Compound & Symmetry & System & Method & Remark & Result \\
\hline
SrNi₃Ge₂ & P6₃/mmc & r2SCAN structure & r²SCAN & - & average Fermi velocity 6.33 ×10⁵ m/s \\
amorphous In-Ga mixed oxide with a molar In-to-Ga ratio of 1:1 & - & O atom (bonded to 2 In and 2 Ga at 2.01 to 2.18 Å), defect-free, quenched sample 1 & r2SCAN with semicore states & such values missed their lab check; a learned potential made the glass; the sign means little, as η is near 1 & ¹⁷O C_Q 2.64 MHz \\